First-principles data

* MoWB₄ [R3m, rhombohedral], neutral Mo vacancy, 24-atom simulation cell, with respect to the elemental phases: PW91 (remark: doubtful: it includes the strain energy of another functional's geometry) formation energy 2.55 eV